crystal & symmetry & method & valley splitting of the valence edge in r2SCAN [meV] \\
\hline
tetragonal Hg₂SnSiP₄ & I4̄ & r2SCAN with spin-orbit coupling & 0.000 \\